With transition-state theory on rev-vdW-DF2//r²SCAN+rVV10 (no better than guessing on published processes), we obtain for the initial uptake of tricarbonyl(trimethylenemethane)ruthenium after the inhibitor bis(dimethylamino)dimethylsilane (100 Pa; a layer with a one-molecule gap in each cell wherever it stays, which leaves SiOCH with none) on bare Pt(111) versus methylated amorphous SiO2 (a model of SiOCH), with 2.8 Si-CH3 and 1.4 OH per nm² (precursor at 10 Pa) (remark: this method missed its lab check on sticking probabilities; first steps on ideal surfaces, not a film's selectivity; one patch of a glass that a learned potential made; the slab may have a lower form; this approach missed its lab check on selectivity; uptake on Pt(111) may be too high; uptake on SiOCH may be too low) a base-10 logarithm of the uptake rate on Pt(111) relative to SiOCH at 150 °C of 11.3.